DFT results

hydroxylated m-HfO₂(001), OH_br density = 7.6 nm⁻² (br = bridging), reaction O-H* + ZrCp(NMe2)3 → O-Zr(C5H5)(NMe2)2* + HNMe2 (first ligand exchange), 1.06 nm² supercell by r2SCAN+rVV10 (remark: crowded by its periodic images) -> net Bader charge of the reacting H atom at the saddle point 0.59 e, net Bader charge of the reacting Zr atom at the saddle point 2.38 e, net Bader charge of the reacting N atom at the saddle point -1.21 e
otherwise hydrogen-covered 4H-SiC(112̄0), reaction CH3* → CH2* + H* (decomposition of an adsorbed fragment; the group's H moves to a surface C atom that is bonded to its site) at two bonded surface atoms (Si-CH3 and bare C), 1.07 nm² supercell by r2SCAN+rVV10 -> net Bader charge of the reacting H atom at the saddle point 0.14 e